Computed values

DFT-PBEsol run on cubic W in #229, randomly distributed Mg_W substitutional defects, 6.0 per 100 lattice sites finished: typical dNN(Mg–Mg) = 3.19 Å, typical separation of Mg from its nearest W neighbour = 2.75 Å, typical dNN(W–W) = 2.69 Å
DFT-PBEsol run on cubic Rh in #225, randomly distributed Mg_Rh substitutional defects, 5.8 per 100 lattice sites finished: typical dNN(Mg–Mg) = 3.43 Å, typical separation of Mg from its nearest Rh neighbour = 2.66 Å, typical dNN(Rh–Rh) = 2.65 Å
DFT-PBEsol run on orthorhombic NiSi in #62, randomly distributed Mg_Si substitutional defects, 12.0 per 100 lattice sites, or 24% of the Si sites (remark: a cell changed shape, which a film might not allow) finished: typical dNN(Mg–Mg) = 2.99 Å, typical separation of Mg from its nearest Si neighbour = 2.76 Å, typical separation of Mg from its nearest Ni neighbour = 2.44 Å, typical dNN(Si–Si) = 2.66 Å, typical separation of Si from its nearest Ni neighbour = 2.24 Å, typical dNN(Ni–Ni) = 2.53 Å